Simulation summary

We ran DD-r2SCAN on the C_O defect in HfO₂ (Pca2₁) (O sublattice position coordinated by 4 Hf atoms, mean separation 2.18 Å, total spin magnetization 0 μB (charge state +6), 1 μB (charge state +5), metastable state of the +6 defect) (remark: it has rearranged away from the named sites; one charge is never the lowest (negative U); an unsure charge correction; other motions may carry the capture; a lower structure may be missing; such barriers missed their lab check, and real ones can be far lower) and found that its Marcus electron-capture barrier, q = +6 is 0.68 eV.

When the (Al_Si–Hᵢ) defect complex in α-quartz SiO₂ (P3₂21) (total spin moment of 1 μB in the +1 charge state and 0 μB in the 0 charge state) is calculated with r²SCAN (remark: one charge would lose its carrier to a band; depends on the cell's size; from an extrapolated curve; such barriers missed their lab check, and real ones can be far lower), the Marcus barrier height for hole trapping at the defect with charge 0 is 0.21 eV.